Compound & Case & Functional & Remark & Result \\
\hline
near-interface In_Al in an a-Al$_2$O$_3$/a-In$_3$GaZn$_2$O$_8$ stack & 1.1 Å into the amorphous Al2O3 from interface 2, at a site bonded to 4 O, Fermi level at the VBM of amorphous In3GaZn2O8, against tetragonal In and fcc Al & DFT (r2SCAN) & one site in one model; not checked against measurements & formation energy (charge 0) 3.55 eV \\
O adatom on Rh(211) precovered with 5.6 C atoms per nm² & 1.07 nm² cell & RPBE//rev-vdW-DF2 & the same calculation in rev-vdW-DF2 missed its lab check on clean surfaces; the surface itself rearranges; the layer has a lower arrangement that the search missed & formation energy (against H2O(g) and H2(g)) 0.59 eV; change in adsorption energy from the clean surface (positive if weaker) 0.22 eV \\
Hf(MeCp)(CH3) adsorbed on Hf/N-terminated HfN(100) & - & r2SCAN+rVV10//rev-vdW-DF2 & the same calculation in rev-vdW-DF2 missed its lab check & formation energy (against Hf(s), CH4(g) and H2(g)) 5.24 eV \\
SiCl adsorbed on Ni-terminated δ-Ni2Si(100) (axes b < a < c) precovered with 9.6 SiCl per nm² & 1.05 nm² cell & RPBE//rev-vdW-DF2 & the same calculation in rev-vdW-DF2 missed its lab check on clean surfaces; the surface itself rearranges; the layer rearranges into a higher form than its reference, and a lower one may exist; an adsorbed state may be short-lived & formation energy (against SiH4(g), HCl(g) and H2(g)) 2.38 eV; change in adsorption energy from the clean surface (positive if weaker) 3.81 eV \\
SiH3SiH2SiH2 adsorbed on Ru/Si-terminated CsCl-type RuSi(110) precovered with 3.1 PF3 per nm² & 0.97 nm² cell & r2SCAN+rVV10//rev-vdW-DF2 & the same calculation in rev-vdW-DF2 missed its lab check on clean surfaces; an adsorbate has partly split & formation energy (against SiH4(g) and H2(g)) -2.51 eV; change in adsorption energy from the clean surface (positive if weaker) 1.04 eV \\
interstitial O near the interface of orthorhombic HfO2(100) on amorphous SiO2 & 0.5 Å into the amorphous SiO2 from interface 1, bonded to 1 Hf + 1 O at charge +1, bonded to 1 Hf + 1 Si at charge -2, Fermi level at the VBM of orthorhombic HfO2, against O2 molecules & hybrid DFT (HSE06) & one site in one model; not checked against measurements & formation energy (charge +1) -0.81 eV; formation energy (charge 0) 1.27 eV; formation energy (charge -1) 3.75 eV; formation energy (charge -2) 5.29 eV \\
[CH3][N]1[SiH2]2[N]([CH3])[C]12[CH3] adsorbed on Ni/Si-terminated NiSi(010) (axes b < a < c) & - & rev-vdW-DF2 & this method missed its lab check; a bond is so stretched that an adsorbate may be little more than its pieces; some starts fell apart, so it may be short-lived & formation energy (against CH4(g), NH3(g), SiH4(g) and H2(g)) 2.10 eV \\
SiBrCH3 adsorbed on Sc/Si-terminated ScSi(010) (axes c < a < b) & - & r2SCAN+rVV10//rev-vdW-DF2 & the same calculation in rev-vdW-DF2 missed its lab check; some starts fell apart, so it may be short-lived & formation energy (against CH4(g), SiH4(g), HBr(g) and H2(g)) -0.06 eV \\